Calculated properties

DFT (r2SCAN) predicts that an O atom (neighbours Zn at 1.88 Å (which has 4 O), In at 2.06 Å (5 O), In at 2.13 Å (6 O); 3.4 Å from the defect) at an O vacancy (charge +1; the missing O was bonded to 2 In and 1 Ga; nearest metals Ga at 1.3 Å, In at 1.9 Å, In at 2.7 Å, Ga at 3.3 Å and Zn at 3.6 Å) in low-density non-crystalline InGaZnO4 (mass density 5.53 g/cm³) (remark: not checked against measurements; a learned potential made the glass; this form is never the stable one in HSE06) has an A_iso(¹⁷O) of -30.3 MHz, a principal ¹⁷O hyperfine coupling constant of smallest magnitude of -20.4 MHz, a ¹⁷O HFC tensor principal value of intermediate magnitude of -20.5 MHz and a largest-magnitude principal value of the ¹⁷O hyperfine tensor of -49.9 MHz. RPBE//r2SCAN+rVV10 predicts that the reaction BCl3 → BCl2* + Cl* (dissociative adsorption) on pristine α-quartz SiO2(0001) reconstructed to close the surface with siloxane bridges (1.44 nm² surface cell) (remark: r2SCAN+rVV10 missed its lab check on barriers; may be largely strain) has a barrier height ΔE‡ referenced to the adsorbed reactant state of 4.08 eV, a ΔE‡ relative to separated reactants of 4.27 eV, a reverse barrier height of 0.30 eV and an overall reaction barrier, taken as the largest uphill energy difference from any earlier to any later state of 4.27 eV.